DFT results

When the reaction HfCl(NH2)2(g) + e⁻ → Hf(NH2)2(g) + Cl⁻(g) is calculated with PBE0-D3(BJ)//ωB97X-D3(BJ) (remark: not checked against measurements; the spin-orbit correction may lower a closed shell slightly too much), the thermochemical threshold energy at 0 K is 1.81 eV. We ran PBE0-D3(BJ)//ωB97X-D3(BJ) on the gas-phase ion-pair formation e⁻ + SiMeI → SiI⁺ + CH3⁻ + e⁻ (remark: not checked against measurements) and found that its thermochemical threshold energy at 0 K is 10.34 eV.